Simulation summary

water attack on cluster-modeled SiGe (GeH₂(SiH₃)-SiH₃) with Ge-Si bond rupture in aqueous solution, 3 additional explicit water molecules, pure water, direct pathway without an adduct by ωB97M-V/SMD//B3LYP-D4 (remark: this method missed its lab check; ωB97M-V's barriers for Ge and SiGe are far above those from measured etch rates) → gas-phase electronic term ΔE‡_gas of the Gibbs energy of activation at 25 °C 234.1 kJ mol⁻¹, continuum solvation correction ΔΔG_solv to the free-energy barrier at 25 °C -74.3 kJ mol⁻¹, ZPE correction to the activation free energy at 25 °C -2.9 kJ mol⁻¹, thermal enthalpy contribution to the Gibbs free energy of activation at 25 °C 3.2 kJ mol⁻¹, entropic contribution (−TΔS‡) to the Gibbs free energy of activation at 25 °C 34.3 kJ mol⁻¹
IGZO (#10), defect pair of aluminum replacing gallium and fluorine in an interstitial position, Ga and Zn ordered in rows, charge -1, atom: F with 1 Al at 1.82 Å, 2 Zn at 2.00 Å and 2 O at 2.27 Å, part of the defect by HSE06 ΔSCF on r2SCAN geometries (remark: such values missed their lab check, which had only other elements) → F 1s binding energy minus that of fluorine substituting for oxygen in charge state +1 -1.90 eV
Zr(N(CH3)2)2 adsorbed on Si-terminated ZrSi2(021) (axes c < a < b) by rev-vdW-DF2 (remark: this method missed its lab check) → formation energy taking Zr(s), CH₄(g), NH₃(g) and H₂(g) as the reference states 0.89 eV
oxygen vacancy in amorphous gallium–zinc oxide (Ga:Zn atomic ratio 1:2), independent structural model 1 with 156 atoms by r2SCAN + transition-state theory (remark: a learned potential made the glass; not checked against measurements) → Arrhenius E_a of defect diffusivity D, charge +2, 100–400 °C 1.30 eV, log D_0 (base 10, D_0 in cm²/s) from the Arrhenius relation D = D_0 exp(-E_a/kT), q = +2, 100 to 400 °C -2.1